Computed values

1. IrCoTi8 in No. 11: DFT-HSE06 density of states within about 0.4 eV of the Fermi level 0.784 states/eV per atom
2. Li5PO in P4/mmm: DFT-r2SCAN energy of formation -1.17 eV/atom
3. C20H10N4O2 in No. 2: r2SCAN+D3(BJ) (remark: doubtful: it includes the strain energy of another functional's geometry) energy of formation -0.08 eV/atom
4. Lu3O4Br in No. 123: DFT-PBEsol volume 16.0 Å³/atom